Calculated properties

When Zn2MgS3 (Cmc21) (300 K) is calculated with r²SCAN, the κ_L along a in a single 100 nm grain is 5.0 W/m·K, the lattice thermal conductivity along the b axis within a single 100 nm grain is 5.5 W/m·K and the c-axis lattice thermal conductivity of a single 100 nm grain is 6.5 W/m·K.

We ran r²SCAN+SOC on holes in Ba(SCN)2 (C2/c) (remark: The holes are so heavy that they may hop rather than move in bands, which the calculation assumes) and found that its max. power factor/τ (T = 300 K) is 9.0 ×10¹⁰ W/(m K² s), its max. power factor/τ (T = 600 K) is 12 ×10¹⁰ W/(m K² s) and its max. power factor/τ (T = 900 K) is 13 ×10¹⁰ W/(m K² s).

When AuAg3S2 (R32) is calculated with r²SCAN (remark: signs depend on the cell's orientation), the e11 coefficient is 0.10 C m⁻² and the e14 coefficient is 0.08 C m⁻².

When SnTl2F6 (P-3m1) is calculated with r²SCAN, the mean atomic volume is 16.9 Å^3/atom.

When ZnRb2Cs2As2 (R-3m) (300 K) is calculated with r²SCAN+rVV10, the median phonon mean free path for heat conduction is 11 nm, the median group velocity of heat-carrying phonons is 1.3 km s⁻¹ and the median lifetime of heat-carrying phonons is 7.4 ps.

When orthorhombic PbO is calculated with r²SCAN+rVV10, the phonon cutoff frequency is 535 cm⁻¹, the highest zone-centre LO frequency is 534 cm⁻¹, the average phonon frequency is 216 cm⁻¹, the equivalent Debye temperature for the first phonon frequency moment is 414 K, the largest phonon band gap is 0 cm⁻¹ and the zero-point energy is 40.1 meV/atom.

We ran r²SCAN+rVV10 on ScPSe2S2 (P-1) and found that its 1D u_rms(Sc) at 0 K is 0.050 Å, its 1D u_rms(P) at 0 K is 0.049 Å, its 1D u_rms(Se) at 0 K is 0.046 Å and its 1D u_rms(S) at 0 K is 0.057 Å.

We ran r²SCAN on Na2GeO3 (Cmc21) and found that its phonon cutoff frequency is 868 cm⁻¹, its highest zone-centre LO frequency is 868 cm⁻¹, its average phonon frequency is 338 cm⁻¹, its equivalent Debye temperature for the first phonon frequency moment is 648 K, its largest phonon band gap is 135 cm⁻¹ and its zero-point energy is 62.8 meV/atom.